First-principles data

crystal; space group; system; method; remark; result
As + Pb system (two neutral atoms in free space); -; pair energy minus the sum of the isolated-atom energies, lowest state found; scalar-relativistic r2SCAN; not checked against measurements; "interaction energy ΔE_int at 0.8 Å 604.2 eV; interaction energy ΔE_int at 0.9 Å 370.8 eV; interaction energy ΔE_int at 1 Å 229.6 eV"
Cu2Sc; #139; single-crystalline, specularity parameter p = 0, average over crystal orientations; PBEsol + a Boltzmann size-effect model; "not checked against measurements; its bulk resistivity comes from a calculation that missed its lab check"; "ρ_film (5 nm, 295 K) 25.3 μΩ cm; ρ_film (10 nm, 295 K) 18.8 μΩ cm; ρ_film (20 nm, 295 K) 15.3 μΩ cm; ρ_film (50 nm, 295 K) 13.2 μΩ cm"
gaseous ZrCl3(OtBu); -; name: (tert-butoxo)trichlorozirconium; ωB97X-D3(BJ); -; "stockholder (Hirshfeld) charge on Zr 0.67 e; charge on each chlorine atom by Hirshfeld partitioning -0.20 e; Hirshfeld charge on the tert-butoxide ligand -0.06 e"
acetylacetone (enol) adsorbed on Ir(111), with a quarter layer of O in fcc hollows (2×2); -; intact molecule, surface coverage 0.98 nm^-2; r2SCAN+rVV10; a bond of the surface opens; "Bader net charge on the adsorbed molecule or its fragments 0.48 e; work function change upon adsorption -0.77 eV"
elementary step CH3CNC* + * → CH2CNC* + H* on Rh(111); -; -; r2SCAN+rVV10//rev-vdW-DF2; "the same calculation in rev-vdW-DF2 missed its lab check; the slab's lower magnetic state isn't used"; intrinsic activation energy of the surface step, from the adsorbed reactant 0.48 eV
gaseous LaBr3; -; name: lanthanum tribromide; B2GP-PLYP-D3(BJ)//ωB97X-D3(BJ); -; IE_v 10.43 eV
diamond cubic Si; Fd-3m; vacancy of Si next to interstitial O, net spin 0 μB at charge 0 and 1 μB at charge -1; DFT-HSE06; such energies were too low in their lab check; "vertical optical emission energy, conduction band to defect, charge 0 before capture 0.09 eV; vertical electron photoionization energy of the defect in charge state -1 0.41 eV; classical (Franck-Condon) emission energy for radiative hole capture at charge -1 0.73 eV; vertical photoionization energy for hole emission from charge state 0 1.05 eV"
H2S adsorbed on Si0.5Ge0.5(100)-(2×1), with one Cl on each dimer atom; -; coverage 0.82 per nm², intact; r2SCAN+rVV10; one random arrangement of the alloy; "slab deformation energy 0.00 eV; adsorbate preparation energy 0.00 eV; adsorbate-surface interaction energy E_int at the adsorbed geometry -0.17 eV; nonlocal dispersion contribution to the adsorption energy -0.10 eV; ΔZPVE upon adsorption 0.03 eV; ω_max of the adsorbate (harmonic) 2713 cm-1"